First-principles data

[transition-state theory on r²SCAN+rVV10] bare (100) face of TiN, reaction Mo(cht)(CO)3 → C10H7MoO3* + H* (by C-H scission, on the surface's metal atoms; Mo(cht)(CO)3 = tricarbonyl(cycloheptatriene)molybdenum) at a full inhibitor layer of acetylacetone (enol) (bound by Hacac → C5H7O2* + ½ H2; 3.4 per nm²), A = 1.78 nm², P = 10 Pa (remark: not checked against measurements; from a constrained structure, not a true saddle; its electronic state is in doubt; the final products' energy is unknown; with estimated vibrations): log10 of the net rate per site in s⁻¹ at 150 °C, ignoring competing reactions = -53.8, log10 of the net rate per site in s⁻¹ at 250 °C, ignoring competing reactions = -44.1, log10 of the net rate per site in s⁻¹ at 350 °C, ignoring competing reactions = -37.5
[transition-state theory on optB88-vdW//r²SCAN+rVV10] bare Ru(0001), reaction CH3O3S* + H2O → MeSO3H + OH* at a full inhibitor layer of methanesulfonic acid (bound by MeSO3H → CH3SO3* + ½ H2; 5.7 per nm²), 1.57 nm² cell, gas at 10 Pa (remark: r2SCAN+rVV10 missed its lab check on layers' densities and losses; the reference surface relaxed to a lower form; the top comes before the co-reactant splits): activation energy for reaction out of the adsorbed state from the Arrhenius equation at 250 °C = 2.54 eV, log10(k/s⁻¹) from the adsorbed state at 250 °C = -13.7, base-10 logarithm of the reverse rate coefficient in s⁻¹ at 250 °C = -9.0, log10 of the reaction probability at 250 °C = -24.5
[transition-state theory on rev-vdW-DF2//r²SCAN+rVV10] clean W(110), tetrakis(dimethylamido)hafnium adsorbed on a full inhibitor layer of tris(dimethylamino)(methyl)silane (bound by SiMe(NMe2)3 → SiC5H15N2* + C2H6N*; 1.3 per nm²), lateral cell area: 1.48 nm² (remark: not checked against measurements; the inhibitors move aside, over an unknown barrier; with estimated vibrations): activation energy for molecular desorption from the Arrhenius equation at 250 °C = 0.68 eV, lg(k_des/s⁻¹), molecular desorption, T = 150 °C = 10.9, lg(k_des/s⁻¹), molecular desorption, T = 250 °C = 12.5
[r²SCAN+rVV10] a-SiO2 with a surface OH coverage of 4.1 per nm², reaction O-H* + LaCp3 → O-La(C5H5)2* + CpH (LaCp3 = tris(cyclopentadienyl)lanthanum) at a full inhibitor layer of (dimethylamino)trimethylsilane (bound by SiMe3(NMe2) + H* → SiC3H9* + C2H7N; 2.8 per nm²), less one molecule per cell,, lateral cell area: 1.45 nm² (remark: one patch of a glass that a learned potential made; the slab has a lower form): H–C distance of the forming or breaking bond in the activated complex = 1.35 Å, La–O distance of the forming or breaking bond in the activated complex = 2.58 Å, O–H distance of the forming or breaking bond in the activated complex = 1.27 Å, reacting La-C distance at the transition state, shortest of 5 = 2.88 Å, d(La–C)_TS, longest of 5 reacting pairs = 3.50 Å
[optB88-vdW//r²SCAN+rVV10] aminated m-HfO2(001) with 3.8 bridging NH2/nm² and 3.8 bridging OH/nm², reaction N-H* + MoCl5 → N-MoCl4* + HCl, lateral cell area: 1.06 nm² (remark: r2SCAN+rVV10 missed its lab check on barriers; other bonds change too; the slab has a lower form): E_TS − E(separated reactants) = -0.84 eV
[r²SCAN+rVV10] β-Si3N4(0001) with 6.0 OH and 6.0 NH per nm², carrying the product of O-H* + Ru(acac)2(CO)2 → O-Ru(acac)(CO)2* + Hacac, H2 adsorbed, lateral cell area: 1.50 nm² (remark: the precursor's own reaction is doubtful; the slab has a lower form): change in the cell's dipole moment on adsorption (positive if its positive end points outward) = 0.48 e Å, zero-point vibrational energy correction to E_ads = 0.18 eV, entropy change on adsorption (harmonic approximation, 250 °C, 1 bar) = -124 J/(mol K)
[transition-state theory on optB88-vdW//r²SCAN+rVV10] clean Cu(111), bis(2,4-dimethylpentadienyl)ruthenium adsorbed, lateral cell area: 1.48 nm² (remark: not checked against measurements): activation energy for molecular desorption from the Arrhenius equation at 250 °C = 0.95 eV, lg(k_des/s⁻¹), molecular desorption, T = 150 °C = 5.8, lg(k_des/s⁻¹), molecular desorption, T = 250 °C = 8.0, lg(k_des/s⁻¹), molecular desorption, T = 350 °C = 9.5, lg(k_des/s⁻¹), molecular desorption, T = 450 °C = 10.5